Calculated properties

dimolybdenum nitride (space group I4<sub>1</sub>/amd, #141), migration of the Pd interstitial by r2SCAN -> Bader charge of Pd (in the lowest state) -0.75 e, magnetic moment of Pd (in the lowest state) 0 μB, relaxation volume (in the lowest state) 19.7 Å³, shortest Pd-Mo distance (in the lowest state) 2.35 Å, shortest Pd-N distance (in the lowest state) 2.80 Å
Ta4N3 (space group I4/mmm), Pd migration by the interstitial mechanism, vacancy-ordered rock-salt structure by r2SCAN -> Bader charge of Pd (at the transition state) -0.88 e, magnetic moment of Pd (at the transition state) 0 μB, relaxation volume (at the transition state) 20.8 Å³, shortest Pd-Ta distance (at the transition state) 2.25 Å, shortest Pd-N distance (at the transition state) 2.28 Å
hafnium mononitride (space group Fm-3m, #225), migration of the Pd interstitial by r2SCAN -> Bader charge of Pd (at the transition state) -0.16 e, magnetic moment of Pd (at the transition state) 0 μB, relaxation volume (at the transition state) 25.8 Å³, shortest Pd-N distance (at the transition state) 2.07 Å, shortest Pd-Hf distance (at the transition state) 2.30 Å
IrSi (space group Pnma), Pd migration by the vacancy mechanism, on Si's site, paired with a vacancy of Si, axes b < a < c by r2SCAN -> Bader charge of Pd (at the transition state) -0.33 e, magnetic moment of Pd (at the transition state) 0 μB, relaxation volume (at the transition state) 2.9 Å³, shortest Pd-Si distance (at the transition state) 2.27 Å, shortest Pd-Ir distance (at the transition state) 2.60 Å